Mg8Ir2MnCu in P422 was studied in HSE06 hybrid DFT (remark: not the ground state), where its average DOS within approximately ±0.4 eV of the Fermi level equals 0.331 states/eV per atom, its electron spin polarization in an energy window around EF equals -7.41 % and its maximum atom-resolved spin moment equals 4.441 μ_B. Sr4AsP11 in P1 was studied in DFT (PBEsol), where its lowest ω_opt(Γ) (< 0 if imaginary) equals 49.93 cm-1.